DFT results

Formula	Symmetry	System	Functional	Result
švenekite (calcium dihydrogen arsenate)	-	element: O, site: O2	the Bethe-Salpeter equation for an X-ray absorption spectrum (on r2SCAN's bands)	BSE-calculated cross-section σ at the first peak of the oxygen K-edge NEXAFS spectrum 2.36 Mb
Ho2Mg	I4/mmm	-	r2SCAN+rVV10	volume per atom 28 A^3/atom